{"formula": "Ta2W2S7Se", "sg": "P3m1, trigonal", "xc": "LDA", "remark": "doubtful: it includes the strain energy of another functional's geometry", "E_form [eV atom⁻¹]": -1.05}
{"formula": "Au2Cd3", "sg": "R-3m, rhombohedral", "xc": "r2SCAN", "E_form [eV atom⁻¹]": -0.08}
{"formula": "CsRb3Na4Se2Te2", "sg": "I4mm, tetragonal", "xc": "PET-MAD-S 1.6 (machine-learned potential)", "E_form [eV atom⁻¹]": -1.27}
{"formula": "Ga2Al3P3Sb2", "sg": "R3m, rhombohedral", "xc": "r2SCAN", "E_form [eV atom⁻¹]": -0.42}
{"formula": "Ba2La4S5O3", "sg": "Cm, monoclinic", "xc": "MACE-MPA-0+D3(BJ) (machine-learned potential)", "E_form [eV atom⁻¹]": -2.62}
{"formula": "CsVOBr2Cl2", "sg": "C2, monoclinic", "xc": "HSE06", "E_form [eV atom⁻¹]": -1.63}
{"formula": "cadmium germanium nitride", "sg": "I-4m2, tetragonal", "xc": "r2SCAN", "E_form [eV atom⁻¹]": 0.77}
{"formula": "Heusler ScAu2Al", "xc": "N12", "E_form [eV atom⁻¹]": -0.63}
{"formula": "Mg3Cd2Se5", "sg": "I-4m2", "xc": "PBEsol", "E_form [eV atom⁻¹]": -0.95}
{"formula": "HfZrMoIr", "sg": "P4mm, tetragonal", "xc": "SCAN", "remark": "doubtful: it includes the strain energy of another functional's geometry", "E_form [eV atom⁻¹]": -0.60}
{"formula": "CuAgCoBr4", "sg": "I-4, tetragonal", "xc": "HSE06", "E_form [eV atom⁻¹]": -0.78}
{"formula": "Fr2RbK3H6", "sg": "Cm, monoclinic", "xc": "r²SCAN+rVV10", "E_form [eV atom⁻¹]": -0.26}
{"formula": "Hf3Ru2Fe", "sg": "P4/mmm, tetragonal", "xc": "r2SCAN", "E_form [eV atom⁻¹]": -0.62}
{"formula": "In2BBi3", "sg": "Cm, monoclinic", "xc": "PET-OMAD-S (machine-learned potential)", "E_form [eV atom⁻¹]": 0.39}
{"formula": "La2CuNiSb2", "sg": "P-6m2, hexagonal", "xc": "PET-OMat-S (machine-learned potential)", "E_form [eV atom⁻¹]": -0.84}
{"formula": "CuGaSi2O6", "sg": "R32", "xc": "r2SCAN", "E_form [eV atom⁻¹]": -2.01}
{"formula": "ordered PbSi0.5Ge1.5", "sg": "P3m1, trigonal", "xc": "LDA", "E_form [eV atom⁻¹]": 0.23}
{"formula": "YZrIr2Al", "sg": "I-4m2, tetragonal", "xc": "BEEF-vdW", "E_form [eV atom⁻¹]": -0.83}
{"formula": "Sc4TiN4", "sg": "I4/m, tetragonal", "xc": "OFR2", "remark": "doubtful: it includes the strain energy of another functional's geometry", "E_form [eV atom⁻¹]": -1.90}
{"formula": "In3SiCN3", "sg": "Pm, monoclinic", "xc": "r2SCAN", "E_form [eV atom⁻¹]": -0.19}
{"formula": "NaLi2Se2S7", "sg": "Imm2, orthorhombic", "xc": "MACE-MPA-0 (machine-learned potential)", "remark": "doubtful: it relaxed to a cell whose proportions differ from the given one's by over 8%", "E_form [eV atom⁻¹]": -0.37}
{"formula": "AuHg2GaS4", "sg": "I-42m, tetragonal", "xc": "r2SCAN", "E_form [eV atom⁻¹]": -0.35}
{"formula": "Ti4NiZn", "sg": "P4/mmm, tetragonal", "xc": "PET-OMat-S (machine-learned potential)", "E_form [eV atom⁻¹]": -0.24}
{"formula": "aluminum arsenate", "sg": "F-43m, cubic", "measured": "AlAsO4 (P3121): formation enthalpy -1431.1 kJ/mol (298.15 K)", "xc": "PBEsol", "E_form [eV atom⁻¹]": -1.88}
{"formula": "K2LiScBr6", "sg": "I4/m", "xc": "PET-OMat-S (machine-learned potential)", "E_form [eV atom⁻¹]": -1.84}
{"formula": "CaCdAg4", "sg": "F-43m", "xc": "PBEsol", "E_form [eV atom⁻¹]": -0.21}
{"formula": "Rh3Pt", "sg": "Pm-3m, cubic", "xc": "PET-MAD-S 1.6 (machine-learned potential)", "E_form [eV atom⁻¹]": -0.07}
{"formula": "ordered Si0.75Ge0.25", "sg": "Fm-3m, cubic", "xc": "r2SCAN", "E_form [eV atom⁻¹]": 0.76}
{"formula": "CaCdVO4", "sg": "Cm, monoclinic", "xc": "r²SCAN+D3(BJ)", "remark": "doubtful: it includes the strain energy of another functional's geometry", "E_form [eV atom⁻¹]": -2.29}
{"formula": "ZnSnSbP", "sg": "Cc, monoclinic", "xc": "optB88-vdW", "remark": "doubtful: it includes the strain energy of another functional's geometry", "E_form [eV atom⁻¹]": -0.10}
{"formula": "ZnLaYAl", "sg": "F-43m, cubic", "xc": "r2SCAN", "E_form [eV atom⁻¹]": -0.39}
{"formula": "GaInAsSb", "sg": "Pmm2", "xc": "r2SCAN", "E_form [eV atom⁻¹]": -0.28}